Calculated properties

1. bare W(110), surface W atom (bonded to 10 W, and to N of the adsorbate; 0.2 Å above the adsorbate-free surface's top heavy atom; one of 3 alike) beside intact adsorbed Ti(NMe2)4, coverage 0.88 per nm²: RPBE ΔSCF on r2SCAN+rVV10 geometries (remark: its lab check passed, but had no case like this; at best metastable, as a reacted form is lower) binding energy of the W 4f7/2 photoemission line (zero at the Fermi level, calibrated using one measured line) 31.29 eV, W 4f7/2 CLS relative to the substrate component -0.10 eV